First-principles data

[r²SCAN] Fe2TaTe4 (P-42m): total magnetic moment per atom = 0.00 μB per atom